r2SCAN-D4//PBE0-D3(BJ) run on gas-phase reaction Zr(NMe2)3(NEt2) → Zr(NMe2)2(NEt2) + NMe2 (remark: not checked against measurements) finished: bond dissociation enthalpy at 298 K = 344.8 kJ/mol
ωB97M(2)//PBE0-D3(BJ) run on gas-phase reaction BeH2 → BeH + H (remark: not checked against measurements) finished: bond dissociation enthalpy at 298 K = 389.8 kJ/mol
PBE0-D3(BJ) run on the gas-phase reaction W(NtBu)2(OEt)2 → W(NtBu)2(OEt) + OEt (remark: not checked against measurements) finished: bond dissociation enthalpy at 298 K = 410.3 kJ/mol, reaction entropy at 298 K and 1 bar = 225 J/(mol K)
ωB97M-V//PBE0-D3(BJ) run on gas-phase reaction ZrF4(OMe2) → ZrF4 + Me2O (remark: not checked against measurements) finished: bond dissociation enthalpy at 298 K = 83.4 kJ/mol, Gibbs energy of reaction at 298 K and 1 bar = 42 kJ/mol, Gibbs energy of reaction at 500 K and 1 bar = 11 kJ/mol, Gibbs energy of reaction at 700 K and 1 bar = -18 kJ/mol
ωB97M-V//PBE0-D3(BJ) run on gas-phase reaction Si(CH2tBu)(OMe)3 → Si(OMe)3 + CH2tBu finished: bond dissociation enthalpy at 298 K = 403.8 kJ/mol, Gibbs energy of reaction at 298 K and 1 bar = 341 kJ/mol, Gibbs energy of reaction at 500 K and 1 bar = 297 kJ/mol, Gibbs energy of reaction at 700 K and 1 bar = 254 kJ/mol
ωB97M(2)//PBE0-D3(BJ) run on gas-phase reaction ZnMeBr → ZnMe + Br finished: bond dissociation enthalpy at 298 K = 405.9 kJ/mol
PBE0-D3(BJ) run on gas-phase reaction NbCl5 → NbCl4 + Cl (remark: not checked against measurements) finished: bond dissociation enthalpy at 298 K = 281.9 kJ/mol, reaction entropy at 298 K and 1 bar = 150 J/(mol K)
CCSD(T)//PBE0-D3(BJ) run on gas-phase reaction SiH3(NEt2) → SiH3 + NEt2 (remark: not checked against measurements) finished: bond dissociation enthalpy at 298 K = 369.5 kJ/mol
CCSD(T)//PBE0-D3(BJ) run on gas-phase reaction MoCpMe(CO)3 → MoMe(CO)3 + Cp (remark: not checked against measurements) finished: bond dissociation enthalpy at 298 K = 438.8 kJ/mol
ωB97M-V//PBE0-D3(BJ) run on the gas-phase reaction TeMe(SMe) → TeMe + SMe (remark: not checked against measurements; spin-orbit coupling is treated only roughly) finished: bond dissociation enthalpy at 298 K = 203.3 kJ/mol, Gibbs energy of reaction at 298 K and 1 bar = 161 kJ/mol, Gibbs energy of reaction at 500 K and 1 bar = 130 kJ/mol, Gibbs energy of reaction at 700 K and 1 bar = 100 kJ/mol
CCSD(T)//PBE0-D3(BJ) run on gas-phase reaction CrO2(NMe2)2 → CrO2(NMe2) + NMe2 (remark: not checked against measurements) finished: bond dissociation enthalpy at 298 K = 249.0 kJ/mol
CCSD(T)//PBE0-D3(BJ) run on gas-phase reaction In(OEt)3 → In(OEt)2 + OEt (remark: not checked against measurements) finished: bond dissociation enthalpy at 298 K = 300.5 kJ/mol
r2SCAN-D4//PBE0-D3(BJ) run on gas-phase reaction Cr(CO)5(thf) → Cr(CO)4(thf) + CO, thf: tetrahydrofuran (remark: this method missed its lab check) finished: bond dissociation enthalpy at 298 K = 148.2 kJ/mol
ωB97M(2)//PBE0-D3(BJ) run on gas-phase reaction ReCp(C2Me2)(CO)2 → ReCp(C2Me2)(CO) + CO, C2Me2: 2-butyne (remark: not checked against measurements) finished: bond dissociation enthalpy at 298 K = 142.9 kJ/mol
ωB97M-V//PBE0-D3(BJ) run on gas-phase reaction La(NEtMe)3 → La(NEtMe)2 + NEtMe (remark: not checked against measurements) finished: bond dissociation enthalpy at 298 K = 340.3 kJ/mol, Gibbs energy of reaction at 298 K and 1 bar = 281 kJ/mol, Gibbs energy of reaction at 500 K and 1 bar = 238 kJ/mol, Gibbs energy of reaction at 700 K and 1 bar = 197 kJ/mol
ωB97M-V//PBE0-D3(BJ) run on gas-phase reaction Hf(MeCp)(NH2)3 → Hf(MeCp)(NH2)2 + NH2 (remark: not checked against measurements) finished: bond dissociation enthalpy at 298 K = 428.3 kJ/mol, Gibbs energy of reaction at 298 K and 1 bar = 376 kJ/mol, Gibbs energy of reaction at 500 K and 1 bar = 342 kJ/mol, Gibbs energy of reaction at 700 K and 1 bar = 309 kJ/mol
r2SCAN-D4//PBE0-D3(BJ) run on gas-phase reaction InMe2(NHEt) → InMe2 + NHEt (remark: not checked against measurements) finished: bond dissociation enthalpy at 298 K = 264.8 kJ/mol
ωB97M(2)//PBE0-D3(BJ) run on the gas-phase reaction Te(iBu)Cl → TeCl + iBu (remark: spin-orbit coupling is treated only roughly) finished: bond dissociation enthalpy at 298 K = 227.4 kJ/mol
CCSD(T)//PBE0-D3(BJ) run on the gas-phase reaction Zn(SiMe3)Cl → ZnCl + SiMe3 finished: bond dissociation enthalpy at 298 K = 313.7 kJ/mol
CCSD(T)//PBE0-D3(BJ) run on gas-phase reaction Zr(CH2SiMe3)Cl3 → ZrCl3 + CH2SiMe3 (remark: not checked against measurements) finished: bond dissociation enthalpy at 298 K = 309.9 kJ/mol
PBE0-D3(BJ) run on the gas-phase reaction Mg(allyl)2 → Mg(allyl) + allyl (remark: not checked against measurements) finished: bond dissociation enthalpy at 298 K = 204.4 kJ/mol, reaction entropy at 298 K and 1 bar = 169 J/(mol K)
CCSD(T)//PBE0-D3(BJ) run on the gas-phase reaction ZrF2(OH)2 → ZrF2(OH) + OH (remark: not checked against measurements) finished: bond dissociation enthalpy at 298 K = 533.7 kJ/mol
ωB97M-V//PBE0-D3(BJ) run on gas-phase reaction MnCp(CO)2(NCMe) → MnCp(CO)2 + MeCN, NCMe: acetonitrile (remark: this method missed its lab check; unsure, as CCSD(T) disagrees; a ground state's spin is unsure) finished: bond dissociation enthalpy at 298 K = 100.6 kJ/mol, Gibbs energy of reaction at 298 K and 1 bar = 49 kJ/mol, Gibbs energy of reaction at 500 K and 1 bar = 13 kJ/mol, Gibbs energy of reaction at 700 K and 1 bar = -24 kJ/mol
PBE0-D3(BJ) run on gas-phase reaction InCl2(NH2) → InCl(NH2) + Cl (remark: not checked against measurements) finished: bond dissociation enthalpy at 298 K = 369.7 kJ/mol, reaction entropy at 298 K and 1 bar = 138 J/(mol K)
PBE0-D3(BJ) run on the gas-phase reaction Ti(C5Me5)(NEtMe)3 → Ti(C5Me5)(NEtMe)2 + NEtMe (remark: not checked against measurements) finished: bond dissociation enthalpy at 298 K = 245.5 kJ/mol, reaction entropy at 298 K and 1 bar = 240 J/(mol K)
r2SCAN-D4//PBE0-D3(BJ) run on gas-phase reaction LaCp3(NMe3) → LaCp3 + NMe3 (remark: not checked against measurements) finished: bond dissociation enthalpy at 298 K = 71.2 kJ/mol
CCSD(T)//PBE0-D3(BJ) run on gas-phase reaction Ge(NH2)2(NMe2)2 → Ge(NH2)(NMe2)2 + NH2 (remark: not checked against measurements) finished: bond dissociation enthalpy at 298 K = 367.1 kJ/mol
r2SCAN-D4//PBE0-D3(BJ) run on the gas-phase reaction Sn(tBu)Cl3 → SnCl3 + tBu finished: bond dissociation enthalpy at 298 K = 223.1 kJ/mol
ωB97M-V//PBE0-D3(BJ) run on gas-phase reaction Ti(NMe2)3(OEt) → Ti(NMe2)2(OEt) + NMe2 (remark: not checked against measurements; unsure, as CCSD(T) disagrees) finished: bond dissociation enthalpy at 298 K = 307.7 kJ/mol, Gibbs energy of reaction at 298 K and 1 bar = 248 kJ/mol, Gibbs energy of reaction at 500 K and 1 bar = 207 kJ/mol, Gibbs energy of reaction at 700 K and 1 bar = 166 kJ/mol
CCSD(T)//PBE0-D3(BJ) run on gas-phase reaction SBr2 → SBr + Br (remark: not checked against measurements) finished: bond dissociation enthalpy at 298 K = 196.6 kJ/mol
PBE0-D3(BJ) run on gas-phase reaction InCl2(NH2) → InCl2 + NH2 (remark: not checked against measurements) finished: bond dissociation enthalpy at 298 K = 275.8 kJ/mol, reaction entropy at 298 K and 1 bar = 153 J/(mol K)
CCSD(T)//PBE0-D3(BJ) run on gas-phase reaction ZnCl(NHtBu) → ZnCl + NHtBu (remark: not checked against measurements) finished: bond dissociation enthalpy at 298 K = 339.7 kJ/mol